First-principles data

| Formula | Symmetry | System | Theory | Remark | Result |
|---|---|---|---|---|---|
| Y2Ir2O7 | Fd-3m | - | PBEsol | - | ΔEf -2.16 eV atom⁻¹ |
| PbSnSe2 (100) | P4/nmm | 8.7 Å film | PBEsol | - | surface formation energy 0.33 J/m^2 |
| Rb2AgVSe4 (100) | Fddd | 4.4 Å film | r2SCAN | - | electron affinity (EA) 3.90 eV |
| Ba3LaFe2O9 | P-3m1 | neutral Fe vacancy (VFe), 30-atom cell | r2SCAN | - | highest spin magnetic moment among all atomic sites 2.506 Bohr magnetons |
| Sr3Cr2O8 (100) | C2 | 8.6 Å film | r2SCAN | - | highest spin magnetic moment among all atomic sites 1.489 Bohr magnetons |
| Rb2NaNiF6 | Fm-3m | Pt substituting for Ni, 1 in 4 | r2SCAN | doubtful: two programs disagree under PBEsol | mean density of states in a window of roughly ±0.4 eV centred on EF 0.145 states/eV per atom; spin polarisation in the vicinity of the Fermi level -77.00 %; total spin moment ms of the cell 8 Bohr magnetons; highest spin magnetic moment among all atomic sites 2.095 Bohr magnetons |
| LaIrAuGa2 (100) | P4/nmm | 8.6 Å film | r2SCAN | - | mean density of states in a window of roughly ±0.2 eV centred on EF 0.533 states/eV per atom |
| Ge2SbS3 | P-1 | Se dopant on a Sb site (SeSb), 1 in 6 | mBEEF | doubtful: it includes the strain energy of another functional's geometry | substitution energy E_sub 0.72 eV |